Calculated properties

Crystal & Symmetry & System & Theory & Remark & Formation energy E_f [eV] \\
\hline
Ca₂VO₃ & C2/m, No. 12 & neutral vacancy on the calcium sublattice, relative to the pure elements, supercell of 48 atoms & DFT-r2SCAN & - & 3.21 \\
Cu₉ZnGa₂ & P4/mmm, No. 123 & neutral copper-on-gallium antisite, relative to the pure elements, supercell of 48 atoms & PET-OMAD-S (machine-learned potential) & - & 0.47 \\
Ti₅O & C2/c, No. 15 & neutral vacancy on the oxygen sublattice, 36-atom host supercell, Ti-rich regime & SG4 & doubtful: it includes the strain energy of another functional's geometry & 0.17 \\
LaZn₅Ga₇ & C2, No. 5 & neutral vacancy on the zinc sublattice (next to 7 Ga and 3 Zn), relative to the pure elements, supercell of 26 atoms & PET-OMAD-S (machine-learned potential) & - & -0.23 \\
KC₂N₂I & C2/m, No. 12 & neutral vacancy on the potassium sublattice, relative to the pure elements, supercell of 24 atoms & r²SCAN+D3(BJ)-ATM & - & 5.64 \\
TiNiGe & P31m, No. 157 & neutral vacancy on the germanium sublattice (next to 6 Ni and 3 Ti), relative to the pure elements, supercell of 27 atoms & DFT-HSE06 & doubtful: it includes the strain energy of another functional's geometry & 2.71 \\
Sr₂InSn & Fm3̄m, No. 225 & neutral indium-on-tin antisite, relative to the pure elements, supercell of 32 atoms & DFT-PBEsol & - & 0.32 \\
LaAgGa6 & P4/mmm & neutral La vacancy, 32-atom cell, from the pure elements & r²SCAN-L & doubtful: it includes the strain energy of another functional's geometry & 3.49 \\
Zr₂O & P3̄1m, No. 162 & neutral vacancy on the oxygen sublattice (site 1 of 2), 27-atom host supercell, Zr-rich regime & DFT-PBEsol & - & 0.21 \\
In₂Ga₂SSe₃ & P1, No. 1 & neutral vacancy on the selenium sublattice (site 4 of 6), relative to the pure elements, supercell of 32 atoms & r²SCAN+D3(BJ) & - & 2.66 \\
Y₃Zn & P4/mmm, No. 123 & neutral vacancy on the yttrium sublattice (4-fold site), 32-atom host supercell, Y-rich regime & DFT (LDA) & doubtful: it includes the strain energy of another functional's geometry & 2.32 \\
Mg3Y3Au2Cu & P31m & neutral Mg-on-Y antisite, 27-atom cell, from the pure elements & SOGGA11 & doubtful: it includes the strain energy of another functional's geometry & 0.61 \\